First-principles data

According to r²SCAN+rVV10, the reaction O-SiH2(NEt2)* + NH2 → O-SiH2(NEtCHMe)* + NH3 (hydrogen abstraction by a radical; following O-H* + SiH2(NEt2)2 → O-SiH2(NEt2)* + HNEt2; the grafted Si is bonded to one O of the surface) on α-cristobalite SiO2(101) with 4.9 single silanols per nm² (1.63 nm² cell) has a slab HOMO energy vs. vacuum before reaction of -6.23 eV, a position of the initial slab's lowest empty electronic state relative to E_vac of -1.05 eV and a Δμ⊥ per cell (TS minus unreacted surface, positive toward vacuum) of -0.37 e Å. At the HSE06 on r²SCAN+rVV10 geometries level, wurtzite-structure AlN containing 16.7 at.% calcium and 8.33 at.% vanadium relative to total cations (stress-free, one quasi-random Al36Ca8V4N48 cell, uniform polarization reversal through the layered hexagonal structure) (remark: not checked against measurements) shows a ΔEsw (switching barrier) of 238.8 meV per formula unit. According to RPBE//rev-vdW-DF2, the HI(a) → H(a) + I(a) dissociation step on the Ni/Si-terminated NiSi(111) facet (remark: not checked against measurements) has a ΔrE for separately adsorbed species of -1.88 eV. At the LDA level, (Y, Mo) co-doped monoclinic ZrO2 (P21/c) with 12.5% Y and 6.25% Mo on the cation sites (stress-free, one quasi-random Zr26Y4Mo2O64 cell) (remark: not checked against measurements) shows an orientationally averaged ε∞ of 5.48. At the HSE06 ΔSCF on r²SCAN+rVV10 geometries level, a Hf atom (in C6H18HfN3; bonded to 3 N, and to 2 O of the surface) of reacted Hf(NMe2)4 (split into C6H18HfN3 (on Hf and O) and C2H7N (with H from the slab, with no bond to the surface)) on hydroxylated monoclinic HfO2(-111), with 2.3 terminal OH and 2.3 bridging OH per nm² (coverage 0.76 per nm²) (remark: its lab check passed, but had no case like this; its calibration, in a metal, may not carry over; other products may be lower; less sure for a transition metal in a compound) shows an EB(Hf 4f7/2) (adsorbate-free surface E_vac = 0, calibrated to one experimental line) of 20.57 eV. According to r²SCAN with HSE06 band edges, C on Ga's site in α-Ga2O3 [R-3c] (with the pure elements as reservoirs) (remark: not checked against measurements) has a defect formation enthalpy with the Fermi energy at midgap of 3.72 eV and an energetically most favorable charge state, Fermi level halfway between VBM and CBM of 1 e. At the HSE06 on r²SCAN geometries level, an O atom (bonded to 2 In and 2 Zn; to 2 In and 1 Zn without the defect; 2.93 Å from the defect) at interstitial H (charge -1; as H on metal; nearest metals Zn at 1.7 Å, In at 1.9 Å, Zn at 2.6 Å, Zn at 2.8 Å and Zn at 3.2 Å) in amorphous oxide of In and Zn in the atomic ratio 1:3 (remark: such values missed their lab check; a learned potential made the glass; usually not the lowest form at this charge) shows a nuclear quadrupole coupling constant C_Q of ¹⁷O of 4.38 MHz. At the scalar-relativistic MP2 level, the sodium–antimony neutral-atom pair in isolation (lowest electronic state found, relative to the separate atoms) (remark: not checked against measurements) shows an interaction energy ΔE_int at 0.2 Å of 10075.8 eV, an interaction energy ΔE_int at 0.25 Å of 6203.9 eV, an interaction energy ΔE_int at 0.3 Å of 4109.4 eV, an interaction energy ΔE_int at 0.35 Å of 2867.3 eV, an interaction energy ΔE_int at 0.4 Å of 2043.8 eV and an interaction energy ΔE_int at 0.45 Å of 1473.3 eV. According to HSE06 ΔSCF on r²SCAN+rVV10 geometries, a surface S atom (bonded to H and Zn, and to Hf of the adsorbate; accepting an H bond from S, donating an H bond to S; level with the adsorbate-free surface's top heavy atom) beside the adsorbed product of the step S-H* + Hf(NMe2)4 → S-Hf(NMe2)3* + HNMe2 on zinc-blende ZnS(110), with one H2S for each top Zn, a third of them split into SH and H (coverage 0.82 per nm²) (remark: its lab check passed, but had no case like this; the surface is metastable, as it has a lower form; the product may have lower forms) has an EB(S 2p3/2) (adsorbate-free surface E_vac = 0, calibrated to one experimental line) of 166.67 eV and an EB(S 2p3/2) − EB(substrate S 2p3/2) of 0.31 eV. According to HSE06, an O vacancy near the interface between monoclinic HfO2(001) and amorphous SiO2, HfO2 on top (1.7 Å into the monoclinic HfO2 from interface 2, at a site bonded to 3 Hf) (remark: one site in one model; a metastable level; this method missed its lab check) has an E(-1/-2) − EV, with EV of amorphous SiO2 of 6.15 eV and an E_CBM(a-SiO2) − ε(-1/-2) of 1.32 eV. At the harmonic transition-state theory on r²SCAN+rVV10//rev-vdW-DF2 level, CH3CHCH2* → CH3CHCH* + H* on the Si-terminated Mo3Si(110) surface (remark: the same calculation in rev-vdW-DF2 missed its lab check on barriers) shows a log10(k1/s⁻¹), forward step, T = 200 °C of 6.5, a log10(k1/s⁻¹), forward step, T = 300 °C of 7.6, a log10(k1/s⁻¹), forward step, T = 400 °C of 8.3, a log10 of the reverse rate constant in s⁻¹ at 300 °C, per site at unit coverages of 7.4 and a log₁₀ of the surface reaction probability per collision from the gas phase at 300 °C of -3.2. At the PBEsol level, O migration by the vacancy mechanism in θ-TaN [P-6m2] (path: the lowest for long-range travel within one plane, on N's site, paired with a vacancy of N) (remark: a rival form or path lies close; not checked against measurements) shows a migration volume (positive if pressure raises the barrier) of 2.4 Å³, a biaxial strain sensitivity of the activation energy for migration, (001) plane, tension positive of -101 meV/%, a (∂Em/∂ε)_min over orientations, uniaxial stress along [100], tension positive of -78 meV/% and a max. dE_m/dε over orientations (uniaxial stress ∥ [100], tensile ε > 0) of 48 meV/%. At the PBEsol level, Sn-alloyed BaTiO3 perovskite with 6 Sn on the Ti sublattice per 8 formula units (one quasi-random cell, stress-free) (remark: not checked against measurements) shows a total energy minus the combined energy of 0.25 BaTiO3 and 0.75 BaSnO3, each in the perovskite structure of -2.7 meV per formula unit. According to r²SCAN on r²SCAN+rVV10 geometries, a C atom (bonded to 3 H and Al; one of 3 alike) of intact adsorbed AlMe3 on AlN(0001) with 0.75 ML NH2 and 0.25 ML NH3 together capping every top Al atom (coverage 1.00 per nm²) (remark: the slab has an unscreened polarization field) has a Bader charge on C in the ground state of -0.67 e, a Bader charge of C with the core hole (hole charge included) of -1.34 e, a ΔN_Bader of the adsorbate (core-hole state minus ground state, overestimates charge transfer) of 0.09 and a spread of initial-state C 1s binding-energy shifts over like sites (maximum minus minimum) of 0.19 eV. At the harmonic transition-state theory on optB88-vdW//rev-vdW-DF2 level, CNH(ads) → CN(ads) + H(ads) on the Ru(10-11) surface (remark: the same calculation in rev-vdW-DF2 missed its lab check on barriers) shows a log10(k1/s⁻¹), forward step, T = 200 °C of 6.4, a log10(k1/s⁻¹), forward step, T = 300 °C of 7.6, a log10(k1/s⁻¹), forward step, T = 400 °C of 8.5 and a log10 of the reverse rate constant in s⁻¹ at 300 °C, per site at unit coverages of 4.1. At the HISS level, an N dangling bond (backed by two Ga and one Al) near the interface of SiO2 on the polar faces of Al0.25Ga0.75N (0.8 Å into the Al0.25Ga0.75N from interface 2, the N face, (000-1), of Al0.25Ga0.75N against SiO2, total charge 0, reaction: N• + H2 → N-H + H) (remark: one path at one site in one model; not checked against measurements) shows a transition-state energy, ETS, with the bare neutral dangling bond and H2 in the gas phase as the energy zero of 0.63 eV, a final-state energy relative to the isolated neutral dangling bond and gas-phase H2 of -0.14 eV and an asymptotic reaction energy (separated reactants to separated products) of -0.47 eV.